{"formula": "amorphous Al2SiO5", "case": "reaction Si-O + HCl → Si-Cl + H-O of one molecule with one Si-O bond, at one 1.59 Å bond picked as typical, with the attacked Si bonded to 4 O, and the leaving O to 1 Si and 1 Al at an angle of 143° to the bond", "xc": "r2SCAN+rVV10", "remark": "this method missed its lab check on reaction energies; a learned potential made the glass; the search is unsure in glasses with a metal; the molecule splits at another bond first", "ΔG_rxn (25 °C, each gas at 1 bar) [eV]": 1.98, "ΔG_rxn (400 °C, each gas at 1 bar) [eV]": 2.55, "ΔG_rxn (900 °C, each gas at 1 bar) [eV]": 3.29}
{"formula": "amorphous phase of Ga2O3", "case": "reaction Ga-O + H2 → Ga-H + H-O of one molecule with one Ga-O bond, single 1.79 Å bond picked for low TS energy, attacked Ga 4-fold coordinated by O, leaving O 2-fold coordinated by Ga, bond angle at that O 103°", "xc": "r2SCAN+rVV10", "remark": "this method missed its lab check on reaction energies; a learned potential made the glass; other bonds change too; the search is unsure in glasses with a metal; reducing the cations instead may be far more favourable; includes a lasting rearrangement of the glass", "ΔG_rxn (25 °C, each gas at 1 bar) [eV]": 0.24, "ΔG_rxn (400 °C, each gas at 1 bar) [eV]": 0.73, "ΔG_rxn (900 °C, each gas at 1 bar) [eV]": 1.37}